crystal  space group  system  functional  remark  result
MgYPd$_4$Sn$_2$  R-3m  -  PBEsol  -  density of states within about 0.2 eV of the Fermi level 0.401 states/eV per atom; shear modulus (Hill average) 34.64 GPa; Young's modulus (Hill average) 94.89 GPa; elastic constant C11 192.5 GPa; elastic constant C12 99.64 GPa; elastic constant C13 95.40 GPa
WCoPt2  I4/mmm  (100) surface, 3.8 Å film  r2SCAN  -  surface energy 2.30 J/m2
SnHfSe$_3$  P2$_1$/m  -  rVV10  -  energy of formation -0.89 eV/atom
V$_3$TeSe$_5$  Cm  -  r²SCAN+D3(BJ)  -  mean distance from Te to its 3 nearest neighbours 2.741 Å; mean distance from Se to its 3 nearest neighbours 2.466 Å
IrNi  I4$_1$/amd  -  SevenNet-0 (machine-learned potential)  -  volume 12.7 Å³/atom
ZrTiPd$_2$Cu$_2$In$_2$  P-4m2  Hf substituting for Zr, 1 in 4  N12  -  substitution energy 0.18 eV
In$_8$Se  -  (100)-oriented film, about 11 Å thick, with Fe for the outermost In  HISS  doubtful: this k-mesh is coarse for a metal  work function 4.46 eV
Ti$_2$TaFe  P4/mmm  neutral C interstitial, 32-atom cell, from the pure elements  MACE-MPA-0 (machine-learned potential)  -  defect formation energy -1.67 eV
Y$_5$Bi$_4$Se  I4/m  -  PBEsol  -  density of states within about 0.4 eV of the Fermi level 0.270 states/eV per atom
TaPtZn$_2$  P4mm  (110) facet, 6.0 Å film  r²SCAN+rVV10+SOC  -  surface energy 2.13 J/m2
Ag$_{19}$PdCu$_{12}$  R3m  -  SG4  -  density of states within about 0.4 eV of the Fermi level 0.282 states/eV per atom
V4Ga2BC  Pm  -  LDA  doubtful: it includes the strain energy of another functional's geometry  energy of mixing from V2GaC and V2GaB in the R3m structure -9.585 meV/atom
CdZn2O3  I-4m2  (100) surface, 8.3 Å film  PBEsol  -  electron affinity 5.05 eV
AcMoGeO$_6$  P312  neutral Mo self-interstitial, 27-atom cell, from the pure elements  TM  doubtful: it includes the strain energy of another functional's geometry  defect formation energy 3.16 eV
SrMgAg$_2$In$_2$  P-3m1  (11-20) facet, 9.4 Å film  WC  doubtful  density of states within about 0.2 eV of the Fermi level 0.567 states/eV per atom
Mg$_2$Sc$_2$Pt$_3$  R-3m  -  SevenNet-0 (machine-learned potential)  -  shear modulus (Hill average) 25.97 GPa; Young's modulus (Hill average) 71.37 GPa; elastic constant C11 137.0 GPa; elastic constant C12 89.00 GPa; elastic constant C13 68.63 GPa; elastic constant C33 127.8 GPa
Li$_6$S$_2$Se  I4/mmm  (101) facet, 15.8 Å film  PET-OMat-S (machine-learned potential)  -  surface energy 0.43 J/m2
Y$_3$TaO$_7$  Cmcm  La substituting for Y (8-fold site), 1 in 12  r²SCAN+D3(BJ)-ATM  doubtful: it includes the strain energy of another functional's geometry  substitution energy -0.09 eV
InN  F-43m  Li substituting for In, 1 in 27  LDA  -  theoretical gap between filled and empty levels 0.000 eV
Y$_3$Rh$_2$NiIn$_3$  P-62m  (10-10) facet, 12.8 Å film  r²SCAN+rVV10  -  work function 3.45 eV
PbBrI  Pnma  (010) surface, 11.2 Å film  PBEsol  -  ionization energy 6.56 eV
Zr$_5$Te$_4$  I4/m  Cd substituting for Zr (12-fold site), 1 in 15  LDA  doubtful: it includes the strain energy of another functional's geometry  substitution energy 0.92 eV
ZrTi$_2$N$_3$  P-62c  -  MS0  -  net moment 0.31 μB/atom
Ca3SnSe4  P4/mmm  (110) surface, 5.9 Å film  HSE03  -  theoretical band gap 2.13 eV
HfTe$_4$  P4/mcc  -  optB88-vdW  -  energy of formation -0.49 eV/atom
Bi$_2$CuO$_4$  I4/mmm  (100) facet, 9.8 Å film  HSE06  doubtful: it includes the strain energy of another functional's geometry  surface energy 0.60 J/m2
MgAgCl$_3$  R-3  (11-20) facet, 13.0 Å film  r²SCAN+D4  -  surface energy 0.36 J/m2
Mg2YAu  Cmcm  (110) surface, 12.1 Å film  r²SCAN+SOC  -  density of states within about 0.2 eV of the Fermi level 0.617 states/eV per atom
ScPtPdIn  F-43m  (110) surface, 9.2 Å film  PBEsol  -  work function 4.13 eV
Mg2AuAg  Fm-3m  (110) surface, 18.5 Å film  r²SCAN+SOC  doubtful: it includes the strain energy of another functional's geometry  surface energy 0.96 J/m2
TaCrGaC  P-3m1  (11-20) facet, 7.5 Å film  r2SCAN  doubtful  mean distance to the nearest neighbour 2.167 Å; distance between the film's outermost nuclei 6.260 Å; shortest distance between two atoms 1.942 Å
CdCo$_2$F$_6$  P-31m  Al substituting for Co, 1 in 6  BLYP  -  net spin moment of the cell 14 μB; largest spin moment on one atom 2.559 μB